First-principles data

According to r2SCAN meta-GGA, MgCu₄P₃ (space group P4/mmm, tetragonal) has an unscreened Drude ħω_p of 3.94 eV, a minimum principal-axis bare plasma energy ħω_p,min of 3.77 eV, a position of the lowest plasmon resonance of 18.48 eV, a percentage of solar radiation absorbed by an opaque slab of 56 %, a daylight transmittance of a 10 nm film of 35 % and an energy width ΔE of the hyperbolic window of 0.00 eV. According to r2SCAN meta-GGA, Sc4CS3 (space group Cmmm) has a C44 of 73.7 GPa, a C55 of 107 GPa and a C66 of 68.5 GPa. At the r2SCAN meta-GGA level, Sr₂CuAsN (space group P2₁/m, monoclinic) shows a real part of the dielectric constant at a wavelength of 633 nm of 5.5 and an imaginary relative permittivity (2nk) at 633 nm of 5.6. At the r2SCAN meta-GGA level, MgHf2Co2Ir2Al (space group P-4m2) shows an average Bader volume of Mg of 5.0 Å³, an average Bader volume of Hf of 12.5 Å³, an average Bader volume of Co of 15.6 Å³, an average Bader volume of Ir of 26.6 Å³ and an average Bader volume of Al of 6.5 Å³. At the r2SCAN meta-GGA level, ScCu₆Al₆ (space group Immm, orthorhombic) shows an average Bader volume of Sc of 11.7 Å³, an average Bader volume of Cu of 16.8 Å³ and an average Bader volume of Al of 11.2 Å³. At the r2SCAN meta-GGA level, La₂PtSi₂ (space group C2/m, monoclinic) shows an interband contribution to ε_2 at 3 eV of 11 and an interband contribution to ε_2 at 5 eV of 9.2. At the r2SCAN meta-GGA level, La6CoPdPt2 (space group R3) shows a reflectance (λ = 450 nm) of 51 %, a reflectance (λ = 550 nm) of 52 %, a reflectance (λ = 633 nm) of 56 % and a reflectance (λ = 650 nm) of 56 %. At the r2SCAN meta-GGA level, ordered Ga₁.₅Al₀.₅O₃ (space group R3̄, rhombohedral) shows a number of electrons in occupied 2p states per O atom of 5.0 and a mean energy of the filled oxygen 2p states measured from the valence band edge of -2.32 eV. At the HSE06 hybrid DFT level, Ni₂PdF₈ (space group C2/m, monoclinic) shows a computed smallest direct gap of 3.17 eV. At the r²SCAN+rVV10 level, C26H29HgNO3 (space group P1) shows a number of electrons in occupied 2p states per C atom of 2.8, a mean energy of the filled carbon 2p states measured from the valence band edge of -5.27 eV, a number of electrons in occupied 2p states per O atom of 4.2 and a mean energy of the filled oxygen 2p states measured from the valence band edge of -4.80 eV. According to r2SCAN meta-GGA, ordered Ba₀.₂Sr₀.₈Zn (space group P4/mmm, tetragonal) has a L* (CIELAB colour) of 83, a CIELAB a* of 0.00, a b* coordinate in CIELAB colour space of -1 and a metric chroma C*_ab of 1. According to r²SCAN+rVV10, C₉H₁₃NO₁₀ (space group P1̄, triclinic) has a distance between the nearest hydrogen and oxygen atoms of 0.98 angstrom, a distance between the nearest hydrogen and nitrogen atoms of 1.03 angstrom, a distance between the nearest carbon and hydrogen atoms of 1.08 angstrom and a distance between the nearest carbon and oxygen atoms of 1.22 angstrom. According to r2SCAN meta-GGA, Ca3MgNi (space group C2/m) has a Ni–Ni nearest-neighbor distance of 2.29 angstrom, a distance between the nearest calcium and nickel atoms of 2.84 angstrom, a Mg–Mg nearest-neighbor distance of 3.36 angstrom and a distance between the nearest calcium and magnesium atoms of 3.44 angstrom. According to r²SCAN+U, Fe₂(CO₃)₃ (space group R3, rhombohedral) has a C11 of 93.9 GPa, a C12 of 36.2 GPa, a C13 of 39.6 GPa, a C33 of 107 GPa, a C44 of 31.7 GPa and a C14 of -8.4 GPa. According to r2SCAN meta-GGA, Mg₂ZrCu₉ (space group R3̄m, rhombohedral) has a Zr 4d partial density of states at the Fermi level per eV per Zr atom of 1.89 and a Cu 3d partial density of states at the Fermi level per eV per Cu atom of 0.14. At the r2SCAN meta-GGA level, Ca₄MgZnGa₂ (space group R3̄m, rhombohedral) shows a formation energy of -0.34 eV per atom.